When cubic RbCaF3 is calculated with r²SCAN, the energy offset between the first and second valence bands is 0.00 eV.
When YOBr (space group R-3m, #166) is calculated with r2SCAN+rVV10, the energy offset between the first and second valence bands is 0.00 eV.
When Sr2Ca(PO4)2 (space group R-3m, #166) is calculated with r²SCAN, the energy offset between the first and second valence bands is 0.00 eV.
We ran r2SCAN+rVV10 on SrCaZnSbAs (space group Cmc2_1, #36) and found that its energy offset between the first and second valence bands is 0.14 eV.